DFT results

| crystal | space group | case | method | remark | result |
|---|---|---|---|---|---|
| Ti3Rh | Fm-3m | - | PBEsol | not the ground state | net spin moment 0.13 μB per atom |
| Hf2ZrAgN | P4/mmm | - | optB88-vdW | - | near-Fermi-level density of states (DOS, window half-width ≈ 0.2 eV) 0.498 states/eV per atom |
| Mo5GeSi4 | P4/mmm | - | r2SCAN | - | V/N 14.1 Å^3/atom |
| β-Al2TiO5 | Cmcm | - | rev-vdW-DF2 | - | calculated Eg^dir 3.268 eV |
| NaZnSO4F | C2/c | - | PBEsol+D3 | - | enthalpy of formation -1.91 eV/atom |
| YNiO3 | R-3c | - | PBEsol+SOC | - | near-Fermi-level density of states (DOS, window half-width ≈ 0.2 eV) 0.399 states/eV per atom |
| Ni3In2Ge | P6/mmm | -1.6% biaxial strain in the (11-20) plane | PBEsol | without LO-TO splitting | top zone-centre optical mode 315 cm^-1 |
| Pb2GeSn | P3m1 | (0001) biaxial strain, ε = -2.4% | LDA | - | V/N 31.0 Å^3/atom |